## TiAlN₂(001) [rock salt (100)]/indium antimonide (100) Schottky contact
r2SCAN+rVV10 with HSE06 band edges results
remark: this method failed a lab check: a barrier's change between two metals on one substrate
n-type SBH: -0.15 eV
p-type SBH: 0.24 eV

## titanium disilicide/Ga₂AsSb(110) interface
r2SCAN with HSE06 band edges results
remark: this method failed a lab check: a barrier's change between two contacts on one III–V crystal; this method failed a lab check: a barrier's change between two nitrides or other such compounds on Si or Ge
n-type SBH: 0.12 eV
p-type SBH: 0.29 eV

## RhSi on GaN(000-1)
r2SCAN with HSE06 band edges results
remark: this method failed its lab check
n-type SBH: -0.58 eV
p-type SBH: 3.74 eV

## titanium aluminide (001)/GeAsSe(001) Schottky contact
r2SCAN+rVV10 with HSE06 band edges results
remark: this method failed a lab check: a barrier's change between two metals on one substrate
n-type SBH: 1.12 eV
p-type SBH: 1.16 eV